Simulation summary

Calculations on the reaction TiF4* → TiF3* + F* on Al-terminated γ-TiAl(110) precovered with 17.5 Al per nm² (1.37 nm² cell) with rev-vdW-DF2 (remark: the saddle has no imaginary mode on a rigid slab) yield a Ti-F bond length in the transition state (breaking bond) of 3.17 Å, a total net Bader charge of the adsorbed species in the TS geometry of -1.83 e and a zero-point energy correction to the forward activation energy of -0.02 eV.